First-principles data

Formula	System	Method	Shortest Ca-N distance, centre to ligand [angstrom]	max. Ca-N bond length (central atom to ligand) [angstrom]	IAO atomic charge at the Ca center [e]	QTAIM charge on the central Ca [e]	r(M···M) between the two central atoms [angstrom]
gaseous [Ca(Me-amd)2]2	Me-amd: N,N'-dimethylacetamidinato	PBE0-D3(BJ)	2.340	2.572	1.74	1.58	3.105